Calculations on Al3CuNb2 [P63/mmc, #194] with OFR2 (remark: doubtful: it includes the strain energy of another functional's geometry) yield a formation energy of -0.44 eV per atom.

With DFT (r2SCAN), we obtain for B5N3As2 [Cm] a formation energy of -0.22 eV per atom.

With mBEEF, we obtain for Ti3Nb2Cr2 [C2/m] (remark: doubtful: it includes the strain energy of another functional's geometry) a formation energy of 0.17 eV per atom.

With DFT (r2SCAN), we obtain for MoMnFeAl [F-43m] a formation energy of -0.06 eV per atom.

With hybrid DFT (HSE06), we obtain for Al3Nb2TaW6 [Immm, #71] (remark: doubtful: it relaxed to a cell whose proportions differ from the given one's by over 8%) a formation energy of 0.16 eV per atom.

With PET-OMat-S (machine-learned potential), we obtain for IrTi2 [I4/mmm, #139] a formation energy of -0.71 eV per atom.

Calculations on AgAu4Pt [Cmc21, #36] with DFT (r2SCAN) yield a formation energy of -0.01 eV per atom.

With DFT (r2SCAN), we obtain for AsLi6PS2Se6 [Cm, #8] a formation energy of -0.92 eV per atom.

With DFT (r2SCAN), we obtain for GaIr2LaTi [I-4m2, #119] a formation energy of -0.89 eV per atom.

Calculations on Ag2Ba2CaS4 [C2/m, #12] with DFT (r2SCAN) yield a formation energy of -1.66 eV per atom.

Calculations on W4AlSe8 [F-43m] with r2SCAN+D3(BJ)+SOC (remark: doubtful: it includes the strain energy of another functional's geometry) yield a formation energy of -0.56 eV per atom.

With DFT (PBEsol), we obtain for NiPt4Sc [Cmmm, #65] a formation energy of -0.51 eV per atom.

With rSCAN, we obtain for CdMgSe3Zn [P3m1, #156] (remark: doubtful: it includes the strain energy of another functional's geometry) a formation energy of -1.00 eV per atom.

Calculations on SnSbAs2 [R3m] with rVV10 yield a formation energy of 0.05 eV per atom.

With SOGGA, we obtain for Cr2Hf2C3 [R3m] (remark: doubtful: it includes the strain energy of another functional's geometry) a formation energy of -0.41 eV per atom.

Calculations on CCr2N3W2 [P-6m2, #187] with hybrid DFT (HSE06) yield a formation energy of 0.09 eV per atom.